Calculated properties

r²SCAN+rVV10//rev-vdW-DF2 gives atomic O on the (111) facet of Rh precovered with 2.5 N,N′-dimethylacetamidinate ligands per square nanometre (1.57 nm² cell, Me-amd: N,N'-dimethylacetamidinate) (remark: the same calculation in rev-vdW-DF2 missed its lab check on clean surfaces; the slab's lower magnetic state isn't used; the clean surface's cell may differ in width) a coverage-induced change in adsorption energy from the clean surface (positive if weaker) of -0.04 eV.

rev-vdW-DF2 gives BH3 adsorbed on the Mo(321) surface with 1.8 preadsorbed acetylacetonate ligands per nm² (1.67 nm² cell, acac: acetylacetonate) (remark: this method missed its lab check on clean surfaces; the layer has a lower arrangement that the search missed; the clean surface's cell may differ in width) a coverage-induced change in adsorption energy from the clean surface (positive if weaker) of -0.14 eV.

RPBE//rev-vdW-DF2 predicts that Ru(C6H6)(chd) adsorbed on Ru(10-15) precovered with 5.9 NH per nm² (1.69 nm² cell, chd: 1,3-cyclohexadiene) (remark: the same calculation in rev-vdW-DF2 missed its lab check on clean surfaces; the layer rearranges into a higher form than its reference, and a lower one may exist; an adsorbate's ring lies on the surface, and has nearly left its metal; an adsorbed state may be short-lived; the search may have missed a lower arrangement of the layer) has a coverage-induced change in adsorption energy from the clean surface (positive if weaker) of 1.66 eV.

rev-vdW-DF2 predicts that HCOOH adsorbed on Ir(211) precovered with 1.6 hfac per nm² (1.82 nm² cell, hfac: hexafluoroacetylacetonate) (remark: this method missed its lab check on clean surfaces; the clean surface's cell may differ in width) has a coverage-induced change in adsorption energy from the clean surface (positive if weaker) of -0.34 eV.

r²SCAN+rVV10//rev-vdW-DF2 predicts that Co(acac)2 adsorbed on Si-terminated CoSi2(111) precovered with 4.0 CH3 per nm² (1.49 nm² cell, acac: acetylacetonate) (remark: the same calculation in rev-vdW-DF2 missed its lab check on clean surfaces; the surface itself rearranges; may be bound too weakly, as this method favours another spin; it binds differently on the clean surface) has a coverage-induced change in adsorption energy from the clean surface (positive if weaker) of 0.29 eV.

optB88-vdW//rev-vdW-DF2 predicts that SiH2Cl2 adsorbate on RhSi(011) in the MnP structure type (axis setting b < a < c), Si-terminated and precovered with 8.8 Cl atoms per nm² (1.58 nm² cell) (remark: the same calculation in rev-vdW-DF2 missed its lab check on clean surfaces; an adsorbed state may be short-lived) has a coverage-induced change in adsorption energy from the clean surface (positive if weaker) of 0.11 eV.

optB88-vdW//rev-vdW-DF2 predicts that Al(CH3)2 adsorbed on Al-terminated RuAl(100) precovered with 1.9 dmbd per nm² (1.61 nm² cell, dmbd: 2,3-dimethylbutadiene) (remark: the same calculation in rev-vdW-DF2 missed its lab check on clean surfaces; the program warned about an electronic state; the clean surface's cell may differ in width) has a coverage-induced change in adsorption energy from the clean surface (positive if weaker) of -0.18 eV.

RPBE//rev-vdW-DF2 predicts that Si3H8 on Si-terminated C54 TiSi2(111) with preadsorbed CH3 (10.3 nm⁻²) (1.36 nm² cell) (remark: the same calculation in rev-vdW-DF2 missed its lab check on clean surfaces; the surface itself rearranges; it may split as it lands; an adsorbed state may be short-lived; the layer has a lower arrangement that the search missed; may include a further rebuilding of the surface; it binds differently on the clean surface) has a coverage-induced change in adsorption energy from the clean surface (positive if weaker) of -0.18 eV.

r²SCAN+rVV10//rev-vdW-DF2 gives Ni(CH2CHCH2)Cp adsorbed on Ni-terminated δ-Ni2Si(100) (axes b < a < c) precovered with 5.7 CH3 per nm² (1.05 nm² cell) (remark: the same calculation in rev-vdW-DF2 missed its lab check on clean surfaces; it binds differently on the clean surface) a coverage-induced change in adsorption energy from the clean surface (positive if weaker) of 2.77 eV.